Simulation summary

According to r2SCAN on HSE06 geometries, hafnium-site osmium (OsHf) in monoclinic HfO2 [P21/c, No. 14] (charge +2, spin 1, about C1 symmetry, nucleus: O with 1 Os at 2.01 Å and 3 Hf at 2.19 to 2.32 Å, 2.01 Å from the atom with the most spin) (remark: in a test radical the isotropic part was over 25% off the all-electron value) has a ¹⁷O A_iso of -6.19 MHz and a ¹⁷O anisotropic hfi parameter (A∥ − a)/2 of -3.93 MHz. According to r2SCAN, an O atom (bonded to 1 In, 1 Ga and 2 Zn; 3.93 Å from the defect) at interstitial H (charge -1; as a hydroxyl; nearest metals Zn at 2.5 Å, Zn at 2.6 Å, In at 2.7 Å, In at 2.8 Å and In at 3.1 Å) in amorphous In-Ga-Zn oxide (In:Ga:Zn = 1:3:6) (remark: not checked against measurements; a learned potential made the glass; metals trap two of the electrons, and in HSE06 such forms are almost never as stable as charge +1; without the cell's charged background, about 0.2 eV higher per unit of positive charge; with the core hole its sign may differ) has an initial-state O 1s core-level binding energy shift relative to the O average in the defect-free film of 0.39 eV and an O 1s BE shift (initial state only, same atom, defective minus pristine) of 0.23 eV. At the r2SCAN level, F on O's site next to a vacancy of Hf in HfSiO4 [I41/amd] (charge -1, C1 symmetry, atom: the defect's O, with 1 O, 1 Si and 1 Hf as neighbours) shows a highest single-atom vibrational wavenumber with all other atoms frozen of 693 cm-1, a second-highest vibrational wavenumber from the single-atom partial Hessian (all other atoms frozen) of 612 cm-1 and a single-atom vibrational frequency in the softest direction with all other atoms frozen of 324 cm-1. At the HSE06 level, the copper-boron pair (Cu_i–B_Si) in alpha-quartz SiO2 (total spin moment of 1 μB in the +1 charge state and 0 μB in the 0 charge state) (remark: such values missed their lab check) shows a FWHM at 0 K of the luminescence from electron capture by a centre of charge +1 of 0.56 eV and a PL band width W(0 K) for hole capture by the 0 state of 0.54 eV.